First-principles data

formula  symmetry  system  theory  result
TiVMoCu  F4̄3m  -  GGA-PBEsol  N(E) within ~0.2 eV of EF 1.220 states/eV per atom; mean Fermi velocity ⟨vF⟩ 2.613 10⁵ m/s; Hill shear modulus 56.38 GPa; polycrystalline Young's modulus (Hill) 153.9 GPa; stiffness matrix element C11 241.6 GPa; stiffness matrix element C12 163.0 GPa
NaCl-type CdSe  -  +2.4% biaxial (110) strain at constant perpendicular cell length  vdW-DF-cx  N(E) within ~0.2 eV of EF 0.306 states/eV per atom; mean Fermi velocity ⟨vF⟩ 3.666 10⁵ m/s; strain-induced change in total energy 12.05 meV per atom; mean in-plane stress σ∥ (positive = tensile) 3.315 GPa
Al₅N₄Sb  I4̄m2  -  r2SCAN meta-GGA  N(E) within ~0.2 eV of EF 0.207 states/eV per atom
Ni₆Ge₂Si  P6̄2m  -  HSE06 hybrid DFT  N(E) within ~0.2 eV of EF 0.235 states/eV per atom
BeCdGe₂Bi₄  I4̄  -  DFT-LDA  N(E) within ~0.2 eV of EF 0.139 states/eV per atom
NiSi2  Fm-3m  -  r2SCAN meta-GGA  N(E) within ~0.2 eV of EF 0.272 states/eV per atom; mean Fermi velocity ⟨vF⟩ 6.645 10⁵ m/s
Y₂GaAl  Fm3̄m  -  AM05+SOC  N(E) within ~0.2 eV of EF 0.434 states/eV per atom
MgPtCu2  P4/mmm  -  HSE06 hybrid DFT  N(E) within ~0.2 eV of EF 0.177 states/eV per atom; mean Fermi velocity ⟨vF⟩ 9.995 10⁵ m/s